Simulation summary

rock-salt InN (Fm-3m)
functional: GFN1-xTB (tight binding)
Hill-averaged shear modulus GH: 71.52 GPa
Hill Young's modulus EH: 179.8 GPa
C11: 285.9 GPa
C12: 41.80 GPa
C44: 49.25 GPa
ν (Hill average): 0.257